DFT results

K$_2$Pb$_2$Nb$_4$O$_{13}$ (space group Amm2) was studied in r²SCAN, where its mass density equals 5.86 g/cm3, its energy relative to the most stable decomposition products equals 26 meV atom⁻¹ and its cohesive energy equals 5.88 eV per atom.
Within HSE, CaMgGeO$_4$ (space group Pnma) is found to have a computed E$_g$ of 5.6 eV.
CsInO$_2$ (space group I$\bar{4}$2d) was studied in r2SCAN+rVV10, where its cell volume per atom equals 21 Å3/atom.
Within r2SCAN+rVV10, Cs$_2$GeTe$_3$ (space group C2/m) is found to have a formation enthalpy of -0.8 eV per atom.
Within r²SCAN, YBe5 (space group P6/mmm) is found to have a formation enthalpy of -0.1 eV per atom.
SrV2H6 (space group P6/mmm) was studied in r²SCAN, where its magnetic moment equals 0.0 Bohr magnetons per atom.
Within r2SCAN+rVV10, NaSn (space group P4/mmm) is found to have a formation enthalpy of -0.2 eV per atom. In experiments on NaSn (I41/acd), the formation enthalpy is -12 kcal/mol (298 K).
Within r2SCAN+rVV10, from the optical spectrum, Ba$_2$P (space group R$\bar{3}$m) is found to have a free-carrier plasma energy of 1.96 eV.
Within r2SCAN+rVV10, averaged at 300 K, MnVTe2 (space group P-3m1) is found to have an average effective mass of holes of 0.62 m₀.
Within GGA-PBEsol, KLi2BO3 (space group Amm2) (remark: without LO-TO splitting) is found to have a highest-frequency Γ mode without LO–TO splitting of 1228 cm-1.
Ca2AgPCl2 (space group P63/mmc) was studied in r2SCAN+rVV10 with independent particles and HSE06's gap, where absorption reaches 1 per μm, where its E(α = 1 μm⁻¹) equals 1.70 eV.
Within GGA-PBEsol, Li$_2$Sn$_4$Sb$_3$ (space group R$\bar{3}$m) is found to have a magnetic moment of 0.0 Bohr magnetons per atom.
Within optB86b-vdW, rock-salt SrSe (space group Fm-3m) is found to have a magnetic moment of 0.0 Bohr magnetons per atom.
RaPd$_2$Bi$_2$ (space group P4/nmm) was studied in r²SCAN, where its computed E$_g$ equals 0.0 eV.
Within r2SCAN+rVV10, IrSi$_3$P$_3$ (space group P1) is found to have a highest value of the Brillouin figure n⁷p²/(ρv) of 1122.2 10⁻⁹ m² s/kg, a pressure derivative of the average refractive index (dn/dP) of -3.84 10⁻³ per GPa, a largest stress-optical coefficient of 27.3 per TPa and a maximum M$_2$ (longitudinal acoustic mode) of 15.56 10⁻¹⁵ s³/kg.
YBiBr$_6$ (space group P312) was studied in r²SCAN, where its cell volume per atom equals 38 Å3/atom.
GaAlSe3 (space group Cmc21) was studied in r²SCAN, where its cell volume per atom equals 24 Å3/atom.
Within HSE, KLaTe2 (space group P-3m1) is found to have a computed smallest valence-to-conduction band separation at the same k-point of 2.81 eV.
Within PBEsol, harmonic, Li2UF6 (space group P321) is found to have a softest optical mode frequency at q = 0 in GGA-PBEsol (negative if unstable) of 119 cm-1, a GGA-PBEsol frequency of the top Gamma-point phonon excluding the LO shift of 474 cm-1, a PBEsol frequency of the softest cell-doubling mode (negative values denote imaginary modes) of 36 cm-1 and a highest phonon frequency calculated with PBEsol of 483 cm-1.
SrAlSnTaO$_6$ (space group R3m) was studied in r2SCAN+rVV10, where its magnetic moment equals 0.0 Bohr magnetons per atom.
CaMgPb$_2$ (space group Fm$\bar{3}$m) (wavelength: 555, thickness: 10) was studied in GGA-PBEsol, where its minimum plasma energy over polarizations equals 7.72 eV, its second-highest principal plasma energy divided by the highest equals 1, its R at 555 nm equals 49 %, its localised surface plasmon Q factor (−ε$_1$/ε$_2$) for 555 nm light equals 0.41, its lightness L* equals 77 and its a* equals 12.
SrLa$_5$Cd$_2$ (space group P4/mmm) was studied in isotropic Eliashberg theory in PBEsol, where its superconducting transition temperature from isotropic Eliashberg theory equals 7.5 K.
Within GGA-PBEsol, RhZn$_2$ (space group Cmcm) is found to have a mass density of 9.75 g/cm3 and a total density of states (TDOS) at E$_F$ of 0.22 per eV per atom.
Within r2SCAN+rVV10, Cs2NaGaI6 (space group I4/m) is found to have a formation enthalpy of -1.2 eV per atom.